crystal & space group & theory & result \\
\hline
AlSnSbO6 & P-31c & DFT-r2SCAN & average atomic basin volume of aluminum from Bader analysis 3.1 Å^3; average atomic basin volume of tin from Bader analysis 10.0 Å^3; average atomic basin volume of antimony from Bader analysis 8.7 Å^3; average atomic basin volume of oxygen from Bader analysis 12.3 Å^3 \\
Mn2O3F & C2 & r²SCAN+U & average atomic basin volume of manganese from Bader analysis 7.2 Å^3; average atomic basin volume of oxygen from Bader analysis 11.6 Å^3; average atomic basin volume of fluorine from Bader analysis 11.1 Å^3 \\